DFT results

At the r2SCAN, with a core hole level, monoclinic Bi4AlGaCs4 (P21/m) (element: Bi) shows a mean Bi 4f7/2 binding energy with a core hole of 156.06 eV and a range of the Bi 4f7/2 binding energies over the sites of 0.29 eV.